First-principles data

ensemble Monte Carlo (on r2SCAN's valleys corrected by HSE06) predicts that spinel Y$_2$MgTe$_4$ has an electron v$_{avg}$ from x = 0 to 50 nm under an applied field of 100 kV/cm of 1.27 10⁷ cm/s and an electron drift velocity v$_d$ at E = 100 kV/cm of 1.06 10⁷ cm/s.

ensemble Monte Carlo (on r2SCAN's valleys corrected by HSE06) gives orthorhombic AgCd$_2$GaS$_4$ (Pmn2$_1$, #31) an electron v$_{avg}$ from x = 0 to 50 nm under an applied field of 100 kV/cm of 2.50 10⁷ cm/s and an electron drift velocity v$_d$ at E = 100 kV/cm of 1.39 10⁷ cm/s.

ensemble Monte Carlo (on r2SCAN's valleys corrected by HSE06) gives tetragonal Hg$_3$BeS$_4$ (I$\bar{4}$2m, #121) an electron v$_{avg}$ from x = 0 to 50 nm under an applied field of 100 kV/cm of 2.91 10⁷ cm/s and an electron drift velocity v$_d$ at E = 100 kV/cm of 1.36 10⁷ cm/s.

ensemble Monte Carlo (on r2SCAN's valleys corrected by HSE06) gives orthorhombic MgZn$_2$S$_3$ (Cmc2$_1$, #36) an electron v$_{avg}$ from x = 0 to 50 nm under an applied field of 100 kV/cm of 1.75 10⁷ cm/s and an electron drift velocity v$_d$ at E = 100 kV/cm of 1.82 10⁷ cm/s.

ensemble Monte Carlo (on r2SCAN's valleys corrected by HSE06, with an input set by hand) gives trigonal Mg$_2$Al$_2$Se$_5$ (P$\bar{3}$m1, #164) (bands: hse06, direction: fastest, kelvin: 300, field: 100, length: 50, height: 0.59) (remark: with an input chosen by hand) an electron v$_{avg}$ from x = 0 to 50 nm under an applied field of 100 kV/cm of 1.94 10⁷ cm/s and a Monte Carlo electron mobility along the field of 410 cm²/Vs.

ensemble Monte Carlo (on r2SCAN's valleys corrected by HSE06) gives trigonal InGeS$_3$ (P$\bar{3}$1m, #162) an electron v$_{avg}$ from x = 0 to 50 nm under an applied field of 100 kV/cm of 1.99 10⁷ cm/s and an electron drift velocity v$_d$ at E = 100 kV/cm of 1.15 10⁷ cm/s.

ensemble Monte Carlo (on r2SCAN's valleys corrected by HSE06) gives orthorhombic Na$_2$CuAs (Cmcm, #63) (remark: with imaginary phonons left out) an electron v$_{avg}$ from x = 0 to 50 nm under an applied field of 100 kV/cm of 1.92 10⁷ cm/s and an electron drift velocity v$_d$ at E = 100 kV/cm of 0.86 10⁷ cm/s.

ensemble Monte Carlo (on r2SCAN's valleys corrected by HSE06) gives Ag2GeSeS2 (Cc) (bands: hse06, direction: fastest, kelvin: 300, field: 100, length: 50) an electron v$_{avg}$ from x = 0 to 50 nm under an applied field of 100 kV/cm of 2.72 10⁷ cm/s and a Monte Carlo electron mobility along the field of 930 cm²/Vs.

ensemble Monte Carlo (on r2SCAN's valleys corrected by HSE06) gives MgZn2Se3 (Cc) an electron v$_{avg}$ from x = 0 to 50 nm under an applied field of 100 kV/cm of 2.76 10⁷ cm/s and an electron drift velocity v$_d$ at E = 100 kV/cm of 1.11 10⁷ cm/s.

ensemble Monte Carlo (on r2SCAN's valleys corrected by HSE06) predicts that Cu2HgSiS4 (Pmn21) has an electron v$_{avg}$ from x = 0 to 50 nm under an applied field of 100 kV/cm of 2.04 10⁷ cm/s and an electron drift velocity v$_d$ at E = 100 kV/cm of 1.11 10⁷ cm/s.

ensemble Monte Carlo (on r2SCAN's valleys corrected by HSE06) predicts that Ca2ZnP2 (Cmc21) has an electron v$_{avg}$ from x = 0 to 50 nm under an applied field of 100 kV/cm of 2.17 10⁷ cm/s and an electron drift velocity v$_d$ at E = 100 kV/cm of 1.85 10⁷ cm/s.

ensemble Monte Carlo (on r2SCAN's valleys corrected by HSE06) predicts that alpha-cadmium indium selenide has an electron v$_{avg}$ from x = 0 to 50 nm under an applied field of 100 kV/cm of 2.96 10⁷ cm/s and an electron drift velocity v$_d$ at E = 100 kV/cm of 0.80 10⁷ cm/s.

ensemble Monte Carlo (on r2SCAN's valleys corrected by HSE06) gives tetragonal AgZn$_2$AlS$_4$ (I$\bar{4}$2m, #121) an electron v$_{avg}$ from x = 0 to 50 nm under an applied field of 100 kV/cm of 2.00 10⁷ cm/s and an electron drift velocity v$_d$ at E = 100 kV/cm of 1.76 10⁷ cm/s.

ensemble Monte Carlo (on r2SCAN's valleys corrected by HSE06, with an input set by hand) gives Mg2CdSe3 (Cc) (bands: hse06, direction: fastest, kelvin: 300, field: 100, length: 50, height: 0.8) (remark: with an input chosen by hand) an electron v$_{avg}$ from x = 0 to 50 nm under an applied field of 100 kV/cm of 2.17 10⁷ cm/s and a Monte Carlo electron mobility along the field of 390 cm²/Vs.

ensemble Monte Carlo (on r2SCAN's valleys corrected by HSE06) gives tetragonal BaHfN$_2$ (P4/nmm, #129) an electron v$_{avg}$ from x = 0 to 50 nm under an applied field of 100 kV/cm of 1.14 10⁷ cm/s and an electron drift velocity v$_d$ at E = 100 kV/cm of 1.19 10⁷ cm/s.

ensemble Monte Carlo (on r2SCAN's valleys corrected by HSE06) predicts that tetragonal Ag$_2$MgSiS$_4$ (I$\bar{4}$2m, #121) has an electron v$_{avg}$ from x = 0 to 50 nm under an applied field of 100 kV/cm of 1.79 10⁷ cm/s and an electron drift velocity v$_d$ at E = 100 kV/cm of 1.76 10⁷ cm/s.

ensemble Monte Carlo (on r2SCAN's valleys corrected by HSE06) gives tetragonal ordered ZnTe$_{0.5}$Se$_{0.5}$ (P$\bar{4}$m2, #115) an electron v$_{avg}$ from x = 0 to 50 nm under an applied field of 100 kV/cm of 3.33 10⁷ cm/s and an electron drift velocity v$_d$ at E = 100 kV/cm of 0.72 10⁷ cm/s.

ensemble Monte Carlo (on r2SCAN's valleys corrected by HSE06, with an input set by hand) gives Mg4ZnSe5 (I-4) (bands: hse06, direction: fastest, kelvin: 300, field: 100, length: 50, height: 1.34) (remark: with an input chosen by hand) an electron v$_{avg}$ from x = 0 to 50 nm under an applied field of 100 kV/cm of 2.00 10⁷ cm/s and a Monte Carlo electron mobility along the field of 400 cm²/Vs.

ensemble Monte Carlo (on r2SCAN's valleys corrected by HSE06, with an input set by hand) predicts that cubic spinel CuIn$_5$S$_8$ (bands: hse06, direction: fastest, kelvin: 300, field: 100, length: 50, mass: 0.19, screening: 0.084) (remark: with an input chosen by hand) has an electron v$_{avg}$ from x = 0 to 50 nm under an applied field of 100 kV/cm of 1.58 10⁷ cm/s and a Monte Carlo electron mobility along the field of 300 cm²/Vs.

ensemble Monte Carlo (on r2SCAN's valleys corrected by HSE06) gives Cu2MgSnSe4 (I-4) an electron v$_{avg}$ from x = 0 to 50 nm under an applied field of 100 kV/cm of 2.70 10⁷ cm/s and an electron drift velocity v$_d$ at E = 100 kV/cm of 0.60 10⁷ cm/s.

ensemble Monte Carlo (on r2SCAN's valleys corrected by HSE06, with an input set by hand) predicts that spinel CdSc$_2$S$_4$ (bands: hse06, direction: fastest, kelvin: 300, field: 100, length: 50, deformation: 3) (remark: with an input chosen by hand) has an electron v$_{avg}$ from x = 0 to 50 nm under an applied field of 100 kV/cm of 1.17 10⁷ cm/s and a Monte Carlo electron mobility along the field of 220 cm²/Vs.